DFT results

## Ru2Zn3Sn2 (Pnma)
r²SCAN results
plasma frequency: 3.69 eV
rms Fermi velocity: 5.78 ×10⁵ m/s
resistivity times mean free path: 21.4 ×10⁻¹⁶ Ω m²
lowest plasma frequency: 1.67 eV
highest plasma frequency: 5.62 eV
resistivity times mean free path along best axis: 9.34 ×10⁻¹⁶ Ω m²

## Li2BaPa2O7 (I4/mmm)
r²SCAN+SOC results
r2SCAN gap with the coupling: 2.99 eV

## Sr2Ir5B4 (Fmmm)
r²SCAN results
states at the Fermi level per eV per atom of its element (Sr 4d): 0.18
states at the Fermi level per eV per atom of its element (Ir 5d): 0.39
states at the Fermi level per eV per atom of its element (B 2p): 0.32

## Zr2PdBe2 (P4/mbm)
r²SCAN results
quadrupole coupling size (Pd): 222 MHz
highest NQR line (Pd): 66.6 MHz
field gradient Vzz (Be): 0.12 ×10²¹ V/m²
field gradient's asymmetry (Be): 0.26
quadrupole coupling size (Be): 0.153 MHz
highest NQR line (Be): 0.077 MHz